Simulation summary

formula, symmetry, method, E_compound − E_competing phases [meV atom⁻¹]
LiNaSO4, P1, r2SCAN, 61
InHg2Se3I, P21, r2SCAN+rVV10, 23
LiAlBr4, Cmcm, rev-vdW-DF2, 20
PtZrSe4, R-3m, r2SCAN+rVV10, 14
PdCu2Cs4S6, C2/m, r2SCAN, 31
AlCuLi2Sb2, P-4m2, HSE06, 32
Bi2YLi3Se2S4, P-3m1, r2SCAN+D4, 11
Ti4Ca3BaO12, Pm, r2SCAN+rVV10, 35
MgInCl3, R3m, r2SCAN, 26
MgBeF4, Cmcm, r2SCAN+rVV10, 33
K3Si3B2O10Cl, P1, r2SCAN, 22
BaPtC4N4, P4/mmm, r2SCAN+rVV10, 156